Computed values

Hf2Ti3MoSi4 [Pm, monoclinic] | r²SCAN | Hf–neighbour distance averaged over the 4 closest atoms: 2.673 Å | Ti–neighbour distance averaged over the 4 closest atoms: 2.606 Å